Simulation summary

[HSE] H_i near the m-HfO₂(001)/a-SiO₂ interface, d = 4.4 Å from interface 2 into a-SiO₂, bonding: 1 O (q = +1), 1 Si (q = -1) (remark: one site in one model; its depth differs with its charge; this method missed its lab check): CTL (+1/-1) relative to the m-HfO₂ VBM = 3.66 eV, depth of the (+1/-1) transition level below the m-HfO₂ conduction-band edge = 2.03 eV, Et − Ev (+1/-1), a-SiO₂ = 4.26 eV, separation between the amorphous SiO₂ conduction-band edge and the +1/-1 trap level, EC − Et = 3.21 eV